ordered Mg₀.₅Zn₀.₅O [P3m1], +1.5% uniaxial strain parallel to [0001]; PBEsol; average volume per atom 12 Å3/atom
ordered In₀.₂₅Ga₀.₇₅P₀.₂₅Sb₀.₇₅ [R3m]; rSCAN (remark: doubtful: it includes the strain energy of another functional's geometry); E_f -0.2 eV atom⁻¹